DFT results

TlBiTi$_{2}$O$_{6}$ [R3m]
functional: DFT (r2SCAN)
net moment: 0.00 μB/atom

LuPO$_{4}$ [P6$_{2}$22]
functional: DFT (r2SCAN)
net moment: 0.00 μB/atom

Ti$_{3}$NbO$_{7}$N [Cm]
functional: DFT (r2SCAN)
net moment: 0.00 μB/atom

ReRu2Al3Ge2 [P4/mmm]
functional: DFT (r2SCAN)
net moment: 0.00 μB/atom